| crystal | symmetry | theory | Fe 3d projected DOS at the Fermi level (states/eV per Fe atom) | Ni 3d projected DOS at the Fermi level (states/eV per Ni atom) | Pt 5d projected DOS at the Fermi level (states/eV per Pt atom) |
|---|---|---|---|---|---|
| Fe-Ni-Pt compound Fe2NiPt3 | Cmmm, No. 65 | r²SCAN | 1.11 | 0.67 | 0.30 |